We ran HSE06 on r²SCAN geometries on an O atom (bonded to 1 In and 2 Ga; 3.63 Å from the defect) at interstitial H (charge +1; as a hydroxyl; nearest metals Ga at 2.3 Å, Ga at 2.4 Å, In at 2.8 Å, Ga at 3.0 Å and Ga at 3.0 Å) in amorphous oxide of In and Ga in the atomic ratio 1:2 (remark: such values missed their lab check; a learned potential made the glass) and found that its ¹⁷O quadrupole coupling constant (C_Q) is 4.10 MHz.